HSE06 run on MgZnO₂ (Pmc2₁), Fe_Zn, ordered alloy, elemental reference states for all atomic chemical potentials (remark: a hybrid suits this metal reservoir poorly; not checked against measurements) finished: formation energy (E_F = E_g/2) = -0.90 eV, favored charge state for the Fermi level at the gap center = 1 e, defect formation energy of the +1 charge state for E_F at the valence band edge = -2.83 eV, defect formation energy of the 0 charge state for E_F at the valence band edge = 0.15 eV
HSE06 run on a-In-Ga-Zn-O (In:Ga:Zn = 2:1:3) containing an H_i defect, site-averaged (3 sites) with 1 In + 1 Zn in the surrounding shell (remark: a learned potential made the glass; not checked against measurements; in r2SCAN it would probably ionise first at some sites; a larger cell would probably lower r2SCAN's barrier at most sites) finished: lowest E_b, metal-bound H → OH, single hop, charge -1 = 0.95 eV
transition-state theory on RPBE run on W/Cu(2 ML)/Ru(0001) (single adatom, pseudomorphic film) (remark: not checked against measurements; the adatom is metastable, as it's lower once it enters or rearranges the surface; it's partly embedded in the top layer; functionals disagree on its spin; the added element's arrangement is assumed; the prefactor is assumed, and may be tenfold off) finished: rate per path of the adatom exchange mechanism with a surface-layer atom at 25 °C = 5.9e+08 s⁻¹, rate per path of the adatom exchange mechanism with a surface-layer atom at 100 °C = 4.7e+09 s⁻¹, rate per path of the adatom exchange mechanism with a surface-layer atom at 250 °C = 5.6e+10 s⁻¹, rate per path of the adatom exchange mechanism with a surface-layer atom at 400 °C = 2.3e+11 s⁻¹
rev-vdW-DF2 with HSE06 band edges run on BiSbTe₃ (P2/m), Ag_Sb, ordered alloy, elemental reference states for all atomic chemical potentials (remark: an unsure finite-size correction; not checked against measurements) finished: formation energy (E_F = E_g/2) = 0.43 eV, favored charge state for the Fermi level at the gap center = -2 e
harmonic transition-state theory on rev-vdW-DF2 run on RhCl(CO)₂(a) → RhCl(CO)(a) + CO(a) on silicon-precovered rhodium (211) at 3.7 Si nm⁻², 1.07 nm² of surface per periodic cell (remark: this method missed its lab check on clean surfaces' barriers; a bond is so stretched that an adsorbate may be little more than its pieces; a ligand is bound by another atom than usual; an adsorbed state may be short-lived; it may split as it lands; may be too fast, as any rise to the separated fragments isn't counted) finished: base-10 logarithm of the forward reaction rate constant in s⁻¹ at 200 °C = 12.2, base-10 logarithm of the forward reaction rate constant in s⁻¹ at 300 °C = 12.2, base-10 logarithm of the forward reaction rate constant in s⁻¹ at 400 °C = 12.3
PBE0-D3(BJ) run on gas-phase reaction Sc(OMe)3 → ScH(OMe)2 + HCHO (remark: not checked against measurements; the saddle lies below the separated products) finished: ΔS‡ (298 K, 1 bar), one step = 3 J/(mol K)
r2SCAN run on a-GaZnO (Ga:Zn = 1:1), O atom (bonded to 3 Ga and 1 Zn; 2.51 Å from the defect) at an O vacancy (charge 0; the missing O was bonded to 1 Ga and 3 Zn; nearest metals Zn at 1.6 Å, Zn at 1.6 Å, Zn at 1.9 Å, Ga at 2.2 Å and Ga at 3.2 Å) (remark: not checked against measurements; a learned potential made the glass; with the core hole its sign may differ) finished: initial-state chemical shift of the O 1s binding energy from its mean in the defect-free film = 0.41 eV, initial-state O 1s core-level binding energy shift relative to the same atom in the defect-free structure = 0.29 eV
HSE06 run on interstitial hydrogen near the interfaces of Si₃N₄ with the two polar faces of Al₀.₂₅Ga₀.₇₅N, N-face Al₀.₂₅Ga₀.₇₅N(0001̄)/a-Si₃N₄ interface 2, 0.1 Å inside the Si₃N₄, first shell of 1 N for defect charge +1 and 1 Si for -1 (remark: one site in one model; includes a wider rearrangement of the stack; its depth differs with its charge; this method missed its lab check) finished: ε(+1/-1) − E_VBM, Al₀.₂₅Ga₀.₇₅N = 3.49 eV, E_CBM(Al₀.₂₅Ga₀.₇₅N) − ε(+1/-1) = 0.23 eV, +1/-1 trap level above the valence band edge of amorphous Si₃N₄ = 3.00 eV, depth of the (+1/-1) defect level below the conduction band edge of amorphous Si₃N₄ = 1.45 eV